First-principles data

GGA-PBE predicts that HfTiSiGeO8 [Imm2] (on the lattice of HfSnSiGeO8) has a computed energy band gap of 1.20 eV.